DFT results

Task: estimate the HISS+SOC result for the (100) surface of Na2UO4 (Pbam) (8.5 Å film).
Answer: theoretical bandgap energy 4.14 eV

Task: estimate the GAM result for a neutral Co monovacancy in ThCr2Si2-type Co2SrSi2 (I4/mmm, tetragonal) (25-site supercell) (remark: doubtful: it relaxed to a cell whose proportions differ from the given one's by over 8%).
Answer: DOS within ~0.4 eV of E_F 0.571 states/eV per atom